rev-vdW-DF2 gives HCHO* → HCO* + H* on acac-precovered Ru(0001) (2.5 acac/nm²) (1.59 nm² cell, acac: acetylacetonate) (remark: this method missed its lab check on clean surfaces' barriers) a forward activation barrier from the adsorbed reactant of 0.39 eV. r²SCAN+rVV10//rev-vdW-DF2 predicts that CF₃C(O)O(a) → CF₂C(O)O(a) + F(a) on the Ir(100) facet (remark: the same calculation in rev-vdW-DF2 missed its lab check) has a forward activation barrier from the adsorbed reactant of 1.35 eV.